* oxide argyrodite Li6O(PO4)Br: DFT-r2SCAN largest squared electromechanical coupling factor for thickness-shear vibration 8.6 %, max. e31,f (clamped film) 0.58 C/m², maximum energy harvesting figure of merit 3.9 GPa
* LiInO2 in I41/amd: DFT-r2SCAN highest infrared-active longitudinal optical mode frequency 672 1/cm